DFT results

At the the learned potential PET-OMATPES, at its own relaxed structure and not DFT's level, Mn2MoF7 (space group No. 2) shows a MLIP-relaxed volume of 13.11 Å³/atom, a ΔEf (MLIP-only relaxation) of -2.735 eV per atom and an E_hull (ML potential only, no DFT relaxation) of 58 meV atom⁻¹.